{"compound": "FeCuN", "space_group": "P4/nmm", "method": "LDA+U", "net moment [μB per atom]": 1.24}
{"compound": "MoIn2SbO8", "space_group": "Cmmm", "method": "DFT (PBEsol)", "remark": "not the ground state", "net moment [μB per atom]": 0.08}
{"compound": "Ni4PdPt3", "space_group": "I4/mmm", "method": "DFT-LDA", "net moment [μB per atom]": 0.43}
{"compound": "AlB2-type CrB2", "method": "OFR2", "net moment [μB per atom]": 0.58}
{"compound": "MgSc2Rh", "space_group": "P4mm", "system": "at 6 GPa", "method": "r2SCAN meta-GGA", "net moment [μB per atom]": 0.26}
{"compound": "NiCu3", "space_group": "Pm-3m", "system": "lattice fixed to that of PtCu3", "method": "DFT-LDA", "net moment [μB per atom]": 0.00}
{"compound": "BaCrNiAs2", "space_group": "I-4m2", "method": "DFT-LDA", "net moment [μB per atom]": 0.39}
{"compound": "HfMnCuRh", "space_group": "F-43m", "system": "on the lattice of HfMnIrRh", "method": "mBEEF", "net moment [μB per atom]": 1.15}
{"compound": "Co4S3OCl4", "space_group": "P3m1", "system": "lattice fixed to that of Ir4S3OCl4", "method": "HSE06 hybrid DFT", "net moment [μB per atom]": 0.00}
{"compound": "Fe8Co2SnGe", "space_group": "I4/mmm", "method": "r2SCAN+rVV10", "net moment [μB per atom]": 2.07}
{"compound": "Ti3Zn2In", "space_group": "Cmmm", "method": "SOGGA", "net moment [μB per atom]": 0.02}
{"compound": "Hf2MnVPt4", "space_group": "Cmmm", "method": "HSE06 hybrid DFT", "net moment [μB per atom]": 0.92}